First-principles data

AlIn2N6Sc3 [Pm, monoclinic] by r2SCAN meta-GGA => ρ_calc 5.787 g/cm3, mean nearest-neighbour distance 2.205 Å, a-axis lattice constant 5.524 Å, unit cell dimension b 3.187 Å, c-axis lattice parameter 7.752 Å, conventional unit cell angle β 90.09 °